{"formula": "cubic magnesium silicide", "case": "silver dopant on a magnesium site (Ag_{Mg}), 1/32 substitution", "xc": "PBEsol", "substitution energy [eV]": 0.55}
{"formula": "MgHgSeTe", "sg": "R3m", "case": "antimony dopant on a selenium site (Sb_{Se}), 1/7 substitution", "xc": "LDA", "remark": "doubtful: it includes the strain energy of another functional's geometry", "substitution energy [eV]": 2.20}
{"formula": "In2Ga3AlN6", "sg": "P3m1", "case": "oxygen dopant on a nitrogen site (O_{N}) (site 2 of 6), 1/18 substitution", "xc": "MACE-MPA-0 (machine-learned potential)", "substitution energy [eV]": -2.29}
{"formula": "epsilon-indium monoselenide", "sg": "P-6m2", "case": "iodine dopant on a selenium site (I_{Se}) (site 2 of 2), 1/16 substitution", "xc": "PBE+D3(BJ)", "substitution energy [eV]": 0.76}
{"formula": "Hf4S7Se", "sg": "P3m1", "case": "As substituting for S (site 2 of 3), 1 in 21", "xc": "LDA", "remark": "doubtful: it includes the strain energy of another functional's geometry", "substitution energy [eV]": 2.79}
{"formula": "molybdenum ditelluride", "case": "selenium dopant on a tellurium site (Se_{Te}) in a sheet, 1/24 substitution", "xc": "PBEsol", "substitution energy [eV]": -0.61}
{"formula": "Si6CGe5", "sg": "Pmm2", "case": "antimony dopant on a silicon site (Sb_{Si}) (site 2 of 4), 1/12 substitution", "xc": "PET-OMat-S (machine-learned potential)", "substitution energy [eV]": 0.05}
{"formula": "HfZrW4", "sg": "F-43m", "case": "molybdenum dopant on a hafnium site (Mo_{Hf}), 1/4 substitution", "xc": "MACE-MPA-0 (machine-learned potential)", "substitution energy [eV]": 1.84}
{"formula": "anti-bixbyite beryllium phosphide", "case": "aluminum dopant on a beryllium site (Al_{Be}), 1/24 substitution", "xc": "r2SCAN", "remark": "doubtful", "substitution energy [eV]": 1.30}
{"formula": "Zn5S4Se", "sg": "Cm", "case": "aluminum dopant on a zinc site (Al_{Zn}) (site 4 of 5), 1/15 substitution", "xc": "PET-OMat-S (machine-learned potential)", "substitution energy [eV]": 0.13}
{"formula": "InAlN2", "sg": "Cm", "case": "O substituting for N (site 4 of 6), 1 in 18", "xc": "PBE+rVV10L", "remark": "doubtful: it includes the strain energy of another functional's geometry", "substitution energy [eV]": -1.82}
{"formula": "zinc-blende copper(I) chloride", "sg": "F-43m", "case": "sulfur dopant on a chlorine site (S_{Cl}), 1/16 substitution", "xc": "PBE", "substitution energy [eV]": 0.09}